At the r2SCAN meta-GGA level, Sc4FeZn (P4/mmm) (remark: doubtful: the average over energy may be far from the value at the Fermi level itself, and can even change the other way) shows a density of states within about 0.2 eV of the Fermi level of 0.825 states/eV per atom.

At the GGA-PBEsol level, Pd4Au5 (I4/mmm) shows a density of states within about 0.2 eV of the Fermi level of 0.550 states/eV per atom.

At the DFT-LDA level, AgCu3 (C2/m) (+1.2% biaxial strain in the (001) plane) shows a density of states within about 0.2 eV of the Fermi level of 0.308 states/eV per atom, a mean Fermi velocity of 9.920 10⁵ m/s, an energy relative to the unstrained cell of 1.075 meV/atom and a mean in-plane stress, positive in tension of 0.932 GPa.

At the r2SCAN meta-GGA level, CuAu5In2 (Pmm2) ((010) biaxial strain, ε = +1%) (remark: doubtful: the k-mesh, or the interpolation on it, may be too coarse) shows a density of states within about 0.2 eV of the Fermi level of 0.298 states/eV per atom.